bare tetragonal W2N(001), of the β-Mo2N type, etch step *NH + HF(g) → F (on 1 W) + *NH-H (HF splitting its H-F bond; once the site has reacted with 1 HF), 1.46 nm² cell
functional: r2SCAN+rVV10
remark: the surface is metastable, as it has a lower form
bond distance of the new N–H bond in the final state: 1.02 Å

Ir(CH<sub>2</sub>CHCH<sub>2</sub>)(CO)<sub>3</sub>* dissociation into Ir(CH<sub>2</sub>CHCH<sub>2</sub>)(CO)<sub>2</sub>* and CO* on Ir(211) with 2.2 preadsorbed CH<sub>2</sub>CHCH<sub>2</sub> per nm², surface cell area 1.82 nm²
functional: harmonic transition-state theory on optB88-vdW//rev-vdW-DF2
remark: the same calculation in rev-vdW-DF2 missed its lab check on clean surfaces' barriers; it may split as it lands; may be too fast, as any rise to the separated fragments isn't counted
log10(k<sub>1</sub>/s⁻¹), forward step, T = 200 °C: 8.4
log10(k<sub>1</sub>/s⁻¹), forward step, T = 300 °C: 8.9
log10(k<sub>1</sub>/s⁻¹), forward step, T = 400 °C: 9.3

gas-phase insertion transition state [SiH2I2···SiF2]‡ leading to SiH2ISiF2I, singlet pathway
functional: ωB97X-D3(BJ)
absolute value of the imaginary frequency: 196 cm^-1
net Hirshfeld charge on the first reactant moiety: 0.03 e

clean InN(11-20) surface, reaction Ga(C2H5)3(g) → Ga(C2H5)2* + C2H5* (dissociative adsorption; Ga(C2H5)2 goes to the N atom and C2H5 to the In atom) at two bonded surface atoms (bare In and bare N), 1.40 nm² surface cell
functional: r2SCAN+rVV10
remark: not checked against measurements
E<sub>ads</sub> of the unreacted molecule (negative = bound): -2.41 eV
ΔE<sub>rxn</sub> from the separated reactants to the product: -2.50 eV